Computed values

We ran HSE06 ΔSCF on r2SCAN geometries on an O atom (neighbours Ga at 1.81 Å (which has 4 O), Zn at 1.97 Å (5 O), In at 2.10 Å (4 O); 3.81 Å from the defect) at interstitial H (charge -1; as H on metal; nearest metals Ga at 1.8 Å, In at 2.0 Å, Zn at 2.3 Å, Ga at 2.9 Å and In at 3.2 Å) in glassy InGaZnO₄ (remark: not checked against measurements; a learned potential made the glass; usually not the lowest form at this charge; includes a lasting rearrangement of the glass; without the cell's charged background, about 0.2 eV higher per unit of positive charge) and found that its O 1s chemical shift in binding energy, referenced to the average of all O sites in the defect-free film is -0.11 eV.